Computed values

HISS predicts that F interstitial in amorphous In-Ga-Zn-O (In:Ga:Zn = 1:1:4) (at a site where it rests at charge -1 as a fluoride ion, with F bonded to Zn at 2.24 Å, In at 2.28 Å, In at 2.32 Å, In at 2.59 Å, Fermi level at the conduction band minimum, against ½F2) (remark: a learned potential made the glass; not checked against measurements; one site in one model) has a defect formation energy, q = -1 of -3.81 eV.
r2SCAN+rVV10//rev-vdW-DF2 gives Rh(Me-amd)(CO) adsorbed on Si-terminated MnP-type RhSi(011) (axes b < a < c) (Me-amd: N,N'-dimethylacetamidinate) (remark: the same calculation in rev-vdW-DF2 missed its lab check) a formation energy relative to Rh(s), CH4(g), NH3(g), H2O(g) and H2(g) of 4.53 eV.
HISS predicts that O interstitial in amorphous In-Ga-Zn-O (In:Ga:Zn = 1:2:1) (at a site where it rests at charge 0 as a peroxide ion, with O bonded to Ga at 1.97 Å, Zn at 2.06 Å, and O bonded to In at 2.15 Å, In at 2.16 Å, Fermi level at the conduction band minimum, against ½O2) (remark: a learned potential made the glass; not checked against measurements, and a related check on crystals missed; a single hole may be bound too weakly; one site in one model) has a defect formation energy, q = -1 of 0.15 eV.
rev-vdW-DF2 gives Ta(NH3)Cl4* on the N-terminated ε-TaN(10-11) surface (remark: this method missed its lab check; some starts fell apart, so it may be short-lived) a formation energy (reference phases: Ta(s), HCl(g), NH3(g), H2(g)) of -8.23 eV.
optB88-vdW//rev-vdW-DF2 predicts that CH3CCH3 adsorbed on Al-terminated γ-TiAl(110) (remark: the same calculation in rev-vdW-DF2 missed its lab check) has a formation energy relative to CH4(g) and H2(g) of 2.43 eV.
HSE06 hybrid DFT predicts that Cl interstitial in amorphous In-Ga-Zn-O (In:Ga:Zn = 1:3:2) (at a site where it relaxes in charge state -1 to a chloride ion with one Cl–Ga bond of 2.39 Å and two Cl–Zn bonds of 2.49 and 2.64 Å, Fermi level at the CBM, relative to ½Cl2) (remark: a learned potential made the glass; not checked against measurements; one site in one model) has a defect formation energy, q = -1 of -1.03 eV.
HSE06 hybrid DFT gives interstitial O2 in a-InGaZnO with In:Ga:Zn = 2:1:2 (site: beside a void, species at charge 0: triplet O2, metal bonds: none for one O and Zn at 2.44 Å for the other, Fermi level: CBM, reference: O2 gas) (remark: a learned potential made the glass; not checked against measurements, and a related check on crystals missed; without dispersion; one site in one model) a defect formation energy, q = 0 of 1.10 eV.
RPBE//rev-vdW-DF2 predicts that SiHCH3 on Si-terminated Mo5Si3(110) (remark: the same calculation in rev-vdW-DF2 missed its lab check; some starts fell apart, so it may be short-lived) has a ΔE_form with CH4, SiH4 and H2 gases as the energy reference of -0.04 eV.
r2SCAN+rVV10//rev-vdW-DF2 predicts that NH2NH adsorbed on Ru(0001) precovered with 5.9 NH per nm² (1.02 nm² cell) (remark: the same calculation in rev-vdW-DF2 missed its lab check on clean surfaces) has a formation energy relative to NH3(g) and H2(g) of 0.63 eV and a ΔΔE_ads vs. clean surface (positive = weaker binding) of 0.58 eV.
optB88-vdW//rev-vdW-DF2 predicts that adsorbed C atom on Si-terminated t-MoSi2(112) (remark: the same calculation in rev-vdW-DF2 missed its lab check; the surface itself rearranges) has a formation energy relative to CH4(g) and H2(g) of 2.21 eV.
r2SCAN+rVV10//rev-vdW-DF2 gives the SiH2N(C(CH3)(NCH3))(CH3) fragment on the CoSi2(111) surface terminated by Si (remark: the same calculation in rev-vdW-DF2 missed its lab check) an E_form using CH4, NH3, SiH4 and H2 gases as references of 2.22 eV.
DD-PBE0 predicts that N_O in a-InGaZnO4 (at an O site originally bonded to Ga at 1.93 Å, Zn at 1.95 Å, Ga at 1.97 Å, Fermi level at the conduction band minimum, against ½N2 and ½O2) (remark: a learned potential made the glass; not checked against measurements, and a related check on crystals missed; one site in one model) has a defect formation energy, q = -1 of 3.72 eV.
r2SCAN+rVV10//rev-vdW-DF2 gives CHCHCHCHCCHO adsorbed on the Ir(211) surface (remark: the same calculation in rev-vdW-DF2 missed its lab check) a ΔE_form with CH4, H2O and H2 gases as the energy reference of 5.23 eV.
HISS predicts that fluorine substituting for oxygen in amorphous indium gallium zinc oxide (In:Ga:Zn = 2:1:1) (O site originally coordinated by two Ga (1.86, 1.90 Å) and one In (2.05 Å), Fermi level at the CBM, referenced to ½F2 and ½O2) (remark: a learned potential made the glass; not checked against measurements; one site in one model; includes a lasting rearrangement of the glass) has a defect formation energy, q = -1 of -0.74 eV.
RPBE//rev-vdW-DF2 gives the CH3N adsorbate on the Al/Co-terminated CoAl(110) facet (remark: the same calculation in rev-vdW-DF2 missed its lab check) a ΔE_form with CH4, NH3 and H2 gases as the energy reference of 1.08 eV.
HSE06 hybrid DFT gives an interstitial N2 molecule in amorphous In-Ga-Zn oxide (In:Ga:Zn = 4:2:3) (at a site beside a void where it rests at charge 0 as an N2 molecule, with N bonded to Zn at 2.42 Å, and N bonded to Zn at 2.27 Å, Fermi level at the conduction band minimum, against N2 gas) (remark: a learned potential made the glass; not checked against measurements; without dispersion; one site in one model) a defect formation energy, q = 0 of 1.70 eV.